First-principles data

Cd2STe (P-4m2), +0.5% biaxial strain in the (110) plane by GGA-PBE → cell length a 4.442 angstrom, lattice parameter c 6.284 angstrom, density ρ 5.150 g/cc, mean nearest-neighbor separation 2.672 angstrom, distance from sulfur to the closest atom in its first coordination shell 2.620 angstrom, largest S–ligand distance in the first coordination shell 2.620 angstrom
BiAsSe2Te, two-dimensional (2D) nanosheet by DFT-LDA (remark: doubtful) → conduction band minimum below the vacuum level 5.11 eV
yttrium scandate (YScO3) (P63/mmc), +3% biaxial strain in the (0001) plane by HSE06 hybrid DFT → calculated energy band gap 4.85 eV [experimental value: YScO3 (amorphous): band gap = 6.0 eV (film)]
Ga2Fe3La2Sm3 (I213) by GGA-PBE (remark: 4f levels left out) → calculated k-mesh bandgap (can be wider than the actual bandgap, values under 0.1 eV given as 0) 0.00 eV